## gas-phase formation of Mo(SiHCl₂)I₃ and HI from MoI₄ and SiH₂Cl₂ by silylation
ωB97X-D3(BJ) results
Mo-Si distance (new bond in the first product): 2.43 Å
Mo-Si Mayer bond order (new bond in the first product): 1.00
Hirshfeld charge on the Mo in the first product: 0.30 e
H-I distance (new bond in the second product): 1.61 Å
H-I Mayer bond order (new bond in the second product): 0.99